Formula  Symmetry  Theory  Conduction-band effective mass [mₑ]
tetragonal ordered Hg0.5Zn0.5S  I-42d  r2SCAN  0.11